Simulation summary

DFT (PBE) run on Nb3S8Sn (Imm2, No. 44), V_S⁰ center (site 3 of 4), 24-atom supercell, elemental reference states (remark: doubtful: it includes the strain energy of another functional's geometry) finished: formation energy = 2.12 eV
r2SCAN meta-GGA run on CdP2 (Pna21, No. 33), V_Cd⁰ center, supercell size: 24 atoms, chemical potential limit: P-rich finished: formation energy = 2.37 eV
DFT (PBEsol) run on CeOS (P3m1, No. 156), V_S⁰ center (site 3 of 3), 36-atom supercell, elemental reference states finished: formation energy = 1.98 eV
BLYP+D3 run on BiSb3Se3Te3 (Cm, No. 8), V_Te⁰ center (site 3 of 3), 30-atom supercell, elemental reference states (remark: doubtful: it includes the strain energy of another functional's geometry) finished: formation energy = 1.48 eV
r2SCAN meta-GGA run on NaOH (Pbcm), neutral O vacancy, 24-atom cell, from the pure elements finished: formation energy = 3.97 eV
SevenNet-0 (machine-learned potential) run on Si-I, H_i⁰ center, 32-atom supercell, elemental reference states finished: formation energy = 0.86 eV
r2SCAN meta-GGA run on GeSi4Sn (P21, No. 4), V_Si⁰ center (next to 2 Ge and 2 Sn), 24-atom supercell, elemental reference states finished: formation energy = 2.11 eV
r2SCAN meta-GGA run on AuPt (R-3m, No. 166), Au_Pt⁰ center, supercell size: 32 atoms, chemical potential limit: Au-rich finished: formation energy = 0.07 eV
DFT (PBEsol) run on Au5Sb (R32, No. 155), N_i⁰ center, supercell size: 24 atoms, chemical potential limit: Au-rich finished: formation energy = 2.92 eV
DFT (PBE) run on Ti2HfCN2 (I4/mmm), neutral H interstitial, 30-atom cell, from the pure elements finished: formation energy = 1.56 eV
DFT (PBEsol) run on ordered LiTa0.5Nb0.5O3 (R-3, No. 148), Ta_Nb⁰ center, 40-atom supercell, elemental reference states finished: formation energy = -0.62 eV
DFT-LDA run on ordered GaSe0.5S0.5, V_Ga⁰ center (next to 1 Ga and 3 Se) in a sheet, 36-atom supercell, elemental reference states (remark: doubtful: it includes the strain energy of another functional's geometry) finished: formation energy = 2.37 eV
revPBE run on Bi2SeTe2, Bi_Se⁰ center in a sheet, 35-atom supercell, elemental reference states (remark: doubtful: it includes the strain energy of another functional's geometry) finished: formation energy = 2.04 eV
optB88-vdW run on S3TaTeW (P3m1, No. 156), V_W⁰ center, 24-atom supercell, elemental reference states (remark: doubtful: it includes the strain energy of another functional's geometry) finished: formation energy = 2.62 eV
DFT (PBE) run on Ga3AlO6 (R3), neutral Al-on-Ga antisite (site 1 of 3), 40-atom cell, from the pure elements finished: formation energy = -2.88 eV
DFT (PBEsol) run on ordered NaBr0.5Cl0.5 (P4/mmm, No. 123), Cl_Br⁰ center, 32-atom supercell, elemental reference states finished: formation energy = -0.36 eV